[ωB97M-V/C-PCM//B3LYP-D4] the aqueous cleavage of the Hf-O bond of Hf(OH)3-OZr(OH)3 (a cluster model of doped or mixed HfO2) by HF with H3O⁺, 3 further explicit waters, etchant at 1 mol/L, its parts already together, a path on which the metal first binds the new group (remark: this method missed its lab check; includes the metal's uptake of water; the metal may hold too few waters; forms with a further bridge, which can be much lower, were left out): ΔG of the product complex vs. separated reactants (25 °C) = -232.7 kJ mol⁻¹
[LC-ωPBE-D3(BJ)/SMD//B3LYP-D4] the aqueous cleavage of the Si-N bond of Si(NH2)3-N(CH3)2 (a cluster model of SiCN) by water (helped by H3PO4), 3 further explicit waters, etchant at 1 mol/L, associative path (remark: this method missed its lab check): ΔG of the product complex vs. separated reactants (25 °C) = -162.4 kJ mol⁻¹
[ωB97M-V/C-PCM//B3LYP-D4] aqueous cleavage of the Si-N bond of Si(OH)3-NHSiH3 (a cluster model of silicon nitride) by water (helped by NH4⁺), 3 further explicit waters, etchant at 1 mol/L, associative path (remark: this method missed its lab check): ΔG of the product complex vs. separated reactants (25 °C) = -9.2 kJ mol⁻¹
[ωB97M-V/SMD//B3LYP-D4] aqueous cleavage of the Si-H bond of Si(NH2)3-H (a cluster model of hydrogen-rich nitride or polysilazane) by OH⁻, 3 further explicit waters, etchant at 1 mol/L, associative path (remark: this method missed its lab check): ΔG of the product complex vs. separated reactants (25 °C) = -75.9 kJ mol⁻¹
[ωB97M-V/SMD//B3LYP-D4] aqueous cleavage of the Si-N bond of Si(OH)3-NH2 (a cluster model of silicon nitride) by water (helped by NH4⁺), 3 further explicit waters, etchant at 1 mol/L, associative path (remark: this method missed its lab check): ΔG of the product complex vs. separated reactants (25 °C) = -26.2 kJ mol⁻¹
[PBE0-D3(BJ)/SMD//B3LYP-D4] rupture of the silicon–oxygen bond of the low-k organosilicate model compound Si(CH3)(OH)2-OSiH3 by the H2F3⁻ anion in an aqueous medium, 3 further explicit waters, etchant at 1 mol/L, associative path (remark: this method missed its lab check): ΔG of the product complex vs. separated reactants (25 °C) = 12.3 kJ mol⁻¹
[ωB97M-V/C-PCM//B3LYP-D4] Si cluster model Si(SiH3)2(OH)-H undergoing Si-H oxidation by peroxyacetic acid in water, 3 further explicit waters, etchant at 1 mol/L, multistep oxidation (remark: this method missed its lab check): ΔG of the product complex vs. separated reactants (25 °C) = -418.9 kJ mol⁻¹
[ωB97M-V/SMD//B3LYP-D4] aqueous cleavage of the P-O bond of PO(OH)2-OSi(OH)3 (a cluster model of phosphosilicate glass) by HF with H3O⁺, 3 further explicit waters, etchant at 1 mol/L, its parts already together, associative path (remark: this method missed its lab check): ΔG of the product complex vs. separated reactants (25 °C) = 3.8 kJ mol⁻¹
[r²SCAN-D4/SMD//B3LYP-D4] Si(OSiH3)2F–OSiH3 + H2O (aqueous Si–O cleavage assisted by H2SO4, SiO2 cluster model), 3 further explicit waters, etchant at 1 mol/L, its parts already together, associative path (remark: this method missed its lab check): ΔG of the product complex vs. separated reactants (25 °C) = 39.6 kJ mol⁻¹
[LC-ωPBE-D3(BJ)/SMD//B3LYP-D4] Si–N bond cleavage by aqueous HF2⁻ in the silicon nitride cluster model Si(NH2)(OH)2-NHSiH3, 3 further explicit waters, etchant at 1 mol/L, associative path (remark: this method missed its lab check): ΔG of the product complex vs. separated reactants (25 °C) = -42.3 kJ mol⁻¹
[PBE0-D3(BJ)/SMD//B3LYP-D4] F⁻-assisted hydrolysis of the Si–Si bond in the silicon cluster model Si(SiH3)(OH)2-SiH3 in aqueous solution, 3 further explicit waters, etchant at 1 mol/L, associative path (remark: this method missed its lab check): ΔG of the product complex vs. separated reactants (25 °C) = -86.4 kJ mol⁻¹
[r²SCAN-D4/SMD//B3LYP-D4] aqueous-phase oxidation of Ge(SiH3)2(OH)-SiH3 (a cluster representing SiGe) at the Ge-Si bond by the HO2⁻ ion, 3 further explicit waters, etchant at 1 mol/L, multistep oxidation (remark: this method missed its lab check): ΔG of the product complex vs. separated reactants (25 °C) = -439.7 kJ mol⁻¹
[r²SCAN-D4/SMD//B3LYP-D4] breaking of the Si-O bond in a cluster model of SiO2, SiF3-OSi(OH)2F, by HF with H3O⁺ participation in the aqueous phase, 3 further explicit waters, etchant at 1 mol/L, its parts already together, associative path (remark: this method missed its lab check): ΔG of the product complex vs. separated reactants (25 °C) = 29.6 kJ mol⁻¹
[LC-ωPBE-D3(BJ)/SMD//B3LYP-D4] aqueous Si-N acid hydrolysis of Si(NH2)2(OH)-NHSiH3 (SiN cluster model) with H3O⁺, no further explicit waters, etchant at 1 mol/L, associative path (remark: this method missed its lab check; with so few waters the separated reactants lie too high, so the etchant seems too reactive): ΔG of the product complex vs. separated reactants (25 °C) = -115.8 kJ mol⁻¹
[LC-ωPBE-D3(BJ)/SMD//B3LYP-D4] aqueous Si-Ge scission with OH⁻ as the etching species (Si(OH)3-GeH3 cluster for SiGe), 3 further explicit waters, etchant at 1 mol/L, associative path (remark: this method missed its lab check): ΔG of the product complex vs. separated reactants (25 °C) = -96.0 kJ mol⁻¹
[ωB97M-V/SMD//B3LYP-D4] aqueous Si-Ge scission with OH⁻ as the etching species (SiH(SiH3)2-GeH3 cluster for SiGe), 3 further explicit waters, etchant at 1 mol/L, associative path (remark: this method missed its lab check): ΔG of the product complex vs. separated reactants (25 °C) = -49.7 kJ mol⁻¹
[ωB97M-V/C-PCM//B3LYP-D4] H2SO4 attack on a SiF3-OSi(OH)3 cluster representing SiO2 with Si–O bond rupture in aqueous medium, 3 further explicit waters, etchant at 1 mol/L, its parts already together, associative path (remark: this method missed its lab check): ΔG of the product complex vs. separated reactants (25 °C) = 33.5 kJ mol⁻¹
[PBE0-D3(BJ)/SMD//B3LYP-D4] splitting of the silicon model compound Si(OH)3-SiH3 at the Si-Si bond by the F⁻ anion in water, 6 further explicit waters, etchant at 1 mol/L, associative path (remark: this method missed its lab check): ΔG of the product complex vs. separated reactants (25 °C) = -80.8 kJ mol⁻¹
[ωB97M-V/SMD//B3LYP-D4] rupture of the Ti–N bond of Ti(OH)3-NHTi(OH)3 (a molecular model of the oxidised surface of titanium nitride) by the HF2⁻ anion in water, 3 further explicit waters, etchant at 1 mol/L, a path on which the metal first binds the new group (remark: this method missed its lab check; includes the metal's uptake of water; the metal may hold too few waters; forms with a further bridge, which can be much lower, were left out): ΔG of the product complex vs. separated reactants (25 °C) = -113.1 kJ mol⁻¹
[PBE0-D3(BJ)/SMD//B3LYP-D4] H2SO4 attack on a Si(OH)2F-OSiH3 cluster representing SiO2 with Si–O bond rupture in aqueous medium, 3 further explicit waters, etchant at 1 mol/L, its parts already together, associative path (remark: this method missed its lab check): ΔG of the product complex vs. separated reactants (25 °C) = 39.9 kJ mol⁻¹
[ωB97M-V/SMD//B3LYP-D4] the aqueous cleavage of the Hf-O bond of Hf(OH)3-OTi(OH)3 (a cluster model of doped or mixed HfO2) by H2O2 (keeping its O-O bond), 3 further explicit waters, etchant at 1 mol/L, a path on which the metal first binds the new group (remark: this method missed its lab check; includes the metal's uptake of water; the metal may hold too few waters; forms with a further bridge, which can be much lower, were left out): ΔG of the product complex vs. separated reactants (25 °C) = -18.4 kJ mol⁻¹
[LC-ωPBE-D3(BJ)/SMD//B3LYP-D4] attack of F⁻(aq) that cleaves the Ga–O linkage in Ga(OH)2(H2O)–OSi(OH)3 (a molecular model of gallium silicate), 3 further explicit waters, etchant at 1 mol/L, a path on which the metal first binds the new group (remark: this method missed its lab check; includes the metal's uptake of water; the metal may hold too few waters; forms with a further bridge, which can be much lower, were left out): ΔG of the product complex vs. separated reactants (25 °C) = -9.6 kJ mol⁻¹
[DLPNO-CCSD(T)/CBS//B3LYP-D4 plus ωB97M-V/SMD solvation] neutral hydrolysis of the Si–C bond of the SiC or SiCO model cluster SiF3-CH2SiH3 in water, 3 further explicit waters, in pure water, associative path (remark: this method missed its lab check): ΔG of the product complex vs. separated reactants (25 °C) = -40.0 kJ mol⁻¹
[PBE0-D3(BJ)/SMD//B3LYP-D4] H2O2-mediated Al–O bond scission in the Al2O3 model cluster AlF2(H2O)-OAl(OH)2(H2O) in water without cleavage of the etchant's O–O bond, 3 further explicit waters, etchant at 1 mol/L, a path on which the metal first binds the new group (remark: this method missed its lab check; includes the metal's uptake of water; the metal may hold too few waters; forms with a further bridge, which can be much lower, were left out): ΔG of the product complex vs. separated reactants (25 °C) = 1.0 kJ mol⁻¹